Calculated properties

At the r2SCAN+rVV10//rev-vdW-DF2 level, MoF3 on tetragonal MoSi2(112) with Si termination (remark: the same calculation in rev-vdW-DF2 missed its lab check on binding energies) shows a harmonic Gibbs free energy of adsorption at 10 Pa and 200 °C of -2.03 eV, a harmonic Gibbs free energy of adsorption at 10 Pa and 300 °C of -1.74 eV and a harmonic Gibbs free energy of adsorption at 10 Pa and 400 °C of -1.45 eV.
According to DFT (r2SCAN), random fcc Ir0.75Pt0.25 alloy sheared on (111) by half of 1/6[11-2] (solute atoms not allowed to segregate) (remark: rough) has a dilatation normal to the fault of 0.07 Å.
According to ωB97M-V/SMD//B3LYP-D4, the aqueous cleavage of the Si-F bond of Si(OH)3-F by water (3 further explicit waters, in pure water, associative path) (remark: this method missed its lab check) has an overall free-energy barrier ΔG‡ (25 °C, largest climb from the reactants or any earlier minimum) of 76.1 kJ/mol and a log10 of the per-bond transition state theory rate in s⁻¹ at 25 °C in pure H2O of -0.5.
At the hybrid DFT (HSE06) level, interstitial O in amorphous InGaZnO4 of low density (4.75 g/cm³) (at a site where it rests at charge 0 as a peroxide ion, with O bonded to Ga at 1.89 Å, In at 2.15 Å, and O bonded to Zn at 2.05 Å, In at 2.22 Å, Fermi level at the conduction band minimum, against ½O2) (remark: a learned potential made the glass; not checked against measurements, and a related check on crystals missed; one site in one model; includes a lasting rearrangement of the glass) shows an E_f (q = 0) of 1.04 eV and an E_f (q = -2) of -1.47 eV.
At the LAK on r2SCAN geometries level, an In atom (neighbours O at 2.05, 2.05, 2.10, 2.10 and 2.50 Å; nearest metal Ga at 3.00 Å; 3.97 Å from the defect) at an O vacancy (charge +1; the missing O was bonded to 3 In and 1 Ga; nearest metals Ga at 1.5 Å, In at 1.9 Å, In at 2.3 Å, In at 2.9 Å and Ga at 3.7 Å) in amorphous In-Ga-Zn oxide (In:Ga:Zn = 3:2:1) (remark: not checked against measurements; a learned potential made the glass; the isotropic part lacks core polarization; this form is never the stable one in HSE06) shows an isotropic part of the ¹¹⁵In hyperfine tensor of 84.0 MHz, a smallest-magnitude eigenvalue of the In-115 hyperfine matrix of 79.0 MHz, a principal value of A(¹¹⁵In) with the second-largest magnitude of 80.0 MHz and a principal value of A(¹¹⁵In) with the largest magnitude of 92.0 MHz.
According to DFT-PBEsol, orthorhombic ZrRuP (relaxed using the r2SCAN functional, b the shortest axis and c the longest) has a v_F (Fermi-surface average) of 2.90 ×10⁵ m/s.
According to r2SCAN+rVV10//rev-vdW-DF2, the reaction HI* + Cl* → HCl* + I* on Ru(0001) precovered with 7.9 Cl per nm² (1.02 nm² cell) (remark: the same calculation in rev-vdW-DF2 missed its lab check on clean surfaces' barriers; an adsorbed state may be short-lived; the barrier may be too high, as the path starts above the reactants' lowest state) has a transition-state energy relative to the separately adsorbed reactants of 0.84 eV.
According to HSE06 on r2SCAN geometries, LiTaO3 [R3c] (LiNbO3-type structure, in uniaxial strain normal to (10-10), lateral lattice held) (remark: not checked against measurements) has a theoretical strength in uniaxial strain estimated at the r2SCAN peak-stress strain of 11.0 GPa.